DFT results

With LAK on r2SCAN geometries, we obtain for a Zn atom (bonded to 4 O at 1.87 to 2.04 Å) in low-density amorphous structure of InGaZnO4 at 5.53 grams per cubic centimetre (defect-free, melt-quenched sample 3) (remark: such values missed their lab check; a learned potential made the glass) a ⁶⁷Zn quadrupolar coupling constant C_Q of 28.9 MHz.